Re6OsB3 (P63mc) was studied in DFT-r2SCAN, where its magnetic moment equals 0.00 μ_B/atom.
Within DFT-HSE06, trigonal BC4N (P3m1) is found to have a magnetic moment of 0.00 μ_B/atom.
Within DFT-r2SCAN, orthorhombic SrB2C4 (Cmcm) is found to have a magnetic moment of 0.00 μ_B/atom.
Within vdW-DF-cx, tetragonal PbTiO3 (P4mm) is found to have a magnetic moment of 0.00 μ_B/atom.
Within DFT-PBE, tetragonal Hf2Pd2In (P4/mbm) is found to have a magnetic moment of 0.00 μ_B/atom.
tetragonal ThMnGe (P4/nmm) was studied in DFT-r2SCAN, where its magnetic moment equals 0.00 μ_B/atom.
MgAg2Sn (Pmmn) was studied in DFT-PBE, where its magnetic moment equals 0.00 μ_B/atom.
Within DFT-r2SCAN, cubic RuZn2H6 (Fm-3m) is found to have a magnetic moment of 0.00 μ_B/atom.
Within r2SCAN+rVV10, rhombohedral Rb3Au3As2 (R-3m) is found to have a magnetic moment of 0.00 μ_B/atom.
Within r2SCAN+D4, monoclinic C2H6SBr2 (P21/m) is found to have a magnetic moment of 0.00 μ_B/atom.
tetragonal SrOs4B4 (P42/n) was studied in DFT-PBE, where its magnetic moment equals 0.00 μ_B/atom.
T′-Pr2CuO4 (I4/mmm) was studied in DFT-r2SCAN (remark: 4f moments left out), where its magnetic moment equals 0.00 μ_B/atom.
tetragonal VCr4 (I4/mmm) was studied in DFT-PBE, where its magnetic moment equals 0.00 μ_B/atom.
tetragonal Lu2HO2F (P42mc) was studied in r2SCAN+rVV10, where its magnetic moment equals 0.00 μ_B/atom.
Within r2SCAN+rVV10, trigonal Tl2Hf5Se8Br6 (P-3) is found to have a magnetic moment of 0.00 μ_B/atom.
Within r2SCAN+rVV10, SrTh2O2N2 (R-3m) is found to have a magnetic moment of 0.00 μ_B/atom.
Within DFT-r2SCAN, rhombohedral Sr3Ca4Al7 (R-3m) is found to have a magnetic moment of 0.00 μ_B/atom.
Within DFT-r2SCAN, rhombohedral Ta3NbCoOs3 (R-3m) is found to have a magnetic moment of 0.00 μ_B/atom.
tetragonal IrVO4 (P-421m) was studied in r2SCAN+rVV10, where its magnetic moment equals 0.00 μ_B/atom.
Co2IBr5 (P41212) was studied in r2SCAN+rVV10, where its magnetic moment equals 0.00 μ_B/atom.
Ba2Ag9Al6Ge2 (R-3m) was studied in DFT-r2SCAN, where its magnetic moment equals 0.00 μ_B/atom.
Within DFT-r2SCAN, tetragonal SrAuSi3 (I4mm) is found to have a magnetic moment of 0.00 μ_B/atom.
Within DFT-r2SCAN, BaMo(PO4)2 (C2/m) is found to have a magnetic moment of 0.00 μ_B/atom.
tetragonal MgTi2O4 (I41/a) was studied in r2SCAN+U, where its magnetic moment equals 0.00 μ_B/atom.